First-principles data

tetragonal zircon BiVO4 (I41/amd) / DD-r2SCANH with spin-orbit coupling / smallest vertical gap relative to the band gap Eg, both from DD-r2SCANH: 0.00 eV
cation-ordered rock-salt Li₃NbO₄ / DD-r2SCANH with spin-orbit coupling / smallest vertical gap relative to the band gap Eg, both from DD-r2SCANH: 0.00 eV
cubic cesium indium bromide (CsInBr₃) (No. 225) / DD-r2SCANH with spin-orbit coupling / smallest vertical gap relative to the band gap Eg, both from DD-r2SCANH: 0.74 eV
monoclinic Na₂TeO₃ (No. 14) / DD-r2SCANH with spin-orbit coupling / smallest vertical gap relative to the band gap Eg, both from DD-r2SCANH: 0.05 eV
rhombohedral barium lead thorium oxide (Ba₂PbThO₆) (No. 148) / DD-r2SCANH with spin-orbit coupling / smallest vertical gap relative to the band gap Eg, both from DD-r2SCANH: 0.89 eV
orthorhombic ZnICl (No. 36) / DD-r2SCANH with spin-orbit coupling / smallest vertical gap relative to the band gap Eg, both from DD-r2SCANH: 0.00 eV
rhombohedral Cs₄GeI₃Br₃ (No. 161) / DD-r2SCANH with spin-orbit coupling / smallest vertical gap relative to the band gap Eg, both from DD-r2SCANH: 0.00 eV
tetragonal platinum gallium telluride (PtGa₂Te₄) (No. 87) / DD-r2SCANH with spin-orbit coupling / smallest vertical gap relative to the band gap Eg, both from DD-r2SCANH: 0.43 eV
full-Heusler Ba₂AuSb / DD-r2SCANH with spin-orbit coupling / smallest vertical gap relative to the band gap Eg, both from DD-r2SCANH: 0.17 eV
Ag3NbTe4 (P-43m) / DD-r2SCANH with spin-orbit coupling / smallest vertical gap relative to the band gap Eg, both from DD-r2SCANH: 0.46 eV
monoclinic lithium barium cerium oxide (Li₂Ba₂CeO₅) (No. 12) / DD-r2SCANH with spin-orbit coupling / smallest vertical gap relative to the band gap Eg, both from DD-r2SCANH: 0.01 eV
trigonal cesium hafnium fluoride (Cs₂HfF₆) (No. 164) / DD-r2SCANH with spin-orbit coupling / smallest vertical gap relative to the band gap Eg, both from DD-r2SCANH: 0.00 eV